Task: estimate the r²SCAN+DMFT at 600 K with U = 5.5 eV and a fixed double counting result for Cr3Mn2 in I4/mmm (u: 5.5, double counting: fixed, bands: r2scan, kelvin: 600).
Answer: magnetic-ion share of the DMFT DOS at the gap edge where that share is smaller (0 if gapless or if a wide band sets the gap) 0.00 %

Task: estimate the r2SCAN result for Mo4NH2 in Pbam.
Answer: crystal density 9.31 g/cc, decomposition energy (negative if stable) 47 meV per atom, E_coh 4.72 eV/atom and Fermi-level density of states 0.39 per eV per atom

Task: estimate the r2SCAN result for LiMnOs3 in P4/nmm.
Answer: maximum local magnetic moment 3.96 μB, saturation magnetization 0.00 T, absolute spin polarisation at the Fermi level 0.00 % and energy change from FM to the most stable non-FM ordering -238 meV per magnetic atom

Task: estimate the r2SCAN result for the (010) surface of Y3CuTe5 in Cm.
Answer: surface formation energy 0.6 J/m^2